DFT results

According to HSE12s, the (1 0 0) surface plane of ordered W0.75Mo0.25 (space group I4/mmm) (6.7 Å slab) has a workfunction of 4.90 eV.
According to vdW-DF2, the (1 0 0) surface plane of Cu8P (space group I4/mmm) (11.3 Å slab) has a workfunction of 4.50 eV.
According to DFT (PBEsol), Ta4TiC5 (space group Immm) has a ΔE_f of -0.77 eV per atom.
At the HSE06 hybrid DFT level, a neutral palladium-site vacancy (V_Pd) in Ti2MoPd (space group Fm-3m) (32-atom supercell) shows a density of electronic states g(E) within roughly 0.4 eV on either side of the Fermi level of 0.433 states/eV per atom.